According to revPBE, CaY2CrO6 [R-3] has an E_f of -2.82 eV atom⁻¹. At the MACE-MPA-0 (machine-learned potential) level, trigonal BeCd3S2Se2 [#156] (remark: without LO-TO splitting) shows an ω_max(Γ) of 509 cm-1.